Computed values

At the r²SCAN on HSE06 geometries level, a complex of a hafnium dopant on an aluminum site and a zinc dopant on an aluminum site in aluminum nitride (AlN) (charge +1, spin 1/2, about Cs symmetry, nucleus: Al with 4 N at 1.87 to 1.90 Å, 1.9 Å from the atom with the most spin, mean of 2 alike) shows a quadrupole coupling eQVzz/h of ²⁷Al of 4.49 MHz and a net spin on the atom (in its Voronoi cell) of -0.003 electrons.

According to r²SCAN on HSE06 geometries, F on O's site next to N on O's site in alpha-Al2O3 in R-3c (charge +1, spin 1/2, about C1 symmetry, nucleus: Al with 4 O at 1.78 to 1.94 Å and 1 N at 1.88 Å, 1.88 Å from the atom with the most spin) has a quadrupole coupling eQVzz/h of ²⁷Al of 7.62 MHz and a net spin on the atom (in its Voronoi cell) of -0.002 electrons.